First-principles data

YAl3N4 [C2/m, #12] by GLLB-SC -> m_e* 0.38 mₑ